Simulation summary

La₂CuAu₂ in C2/m, No. 12 by DFT (r2SCAN) => ε′(633 nm) -8.7, optical dielectric constant (imaginary part, 633 nm) 12
ZrNiPdAl in P-3m1, No. 164 by DFT (r2SCAN) => ε′(633 nm) 6.7, optical dielectric constant (imaginary part, 633 nm) 12
Sc₂PdS in Cmcm, No. 63 by DFT (r2SCAN) => ε′(633 nm) -1.6, optical dielectric constant (imaginary part, 633 nm) 12
Ba₄Al₃Si₅ in P-6m2, No. 187 by DFT (r2SCAN) => ε′(633 nm) 5.9, optical dielectric constant (imaginary part, 633 nm) 8.7
MoRh2Ir in Amm2 by DFT (r2SCAN) => ε′(633 nm) 9.7, optical dielectric constant (imaginary part, 633 nm) 53
Pd₄Bi in Imma, No. 74 by DFT (r2SCAN) => ε′(633 nm) -6.7, optical dielectric constant (imaginary part, 633 nm) 24
LaPtIn₂ in Cmcm, No. 63 by DFT (r2SCAN) => ε′(633 nm) -1.9, optical dielectric constant (imaginary part, 633 nm) 16
SrAl2 in P4/nmm by DFT (r2SCAN) => ε′(633 nm) 0.47, optical dielectric constant (imaginary part, 633 nm) 36
ZrPt in Cmcm, No. 63 by DFT (r2SCAN) => ε′(633 nm) -1.6, optical dielectric constant (imaginary part, 633 nm) 17
ScMgZrAg in P4mm, No. 99 by DFT (r2SCAN) => ε′(633 nm) -9.5, optical dielectric constant (imaginary part, 633 nm) 20
Y₃Cu₂Ge₄ in C2/m, No. 12 by DFT (r2SCAN) => ε′(633 nm) 2.8, optical dielectric constant (imaginary part, 633 nm) 19
CaCu8Sb4 in I4/m by DFT (r2SCAN) => ε′(633 nm) 3.8, optical dielectric constant (imaginary part, 633 nm) 21
Zr₅ZnSn₃ in P6₃/mcm, No. 193 by DFT (r2SCAN) => ε′(633 nm) 5.5, optical dielectric constant (imaginary part, 633 nm) 17
ordered HfGa₁.₅Al₁.₅ in Pmmm, No. 47 by DFT (r2SCAN) => ε′(633 nm) -4.8, optical dielectric constant (imaginary part, 633 nm) 14
CaMgPdGa₂ in Imm2, No. 44 by DFT (r2SCAN) => ε′(633 nm) -9.9, optical dielectric constant (imaginary part, 633 nm) 15
Sc2InSn3 in I41/amd by DFT (r2SCAN) => ε′(633 nm) -4.0, optical dielectric constant (imaginary part, 633 nm) 22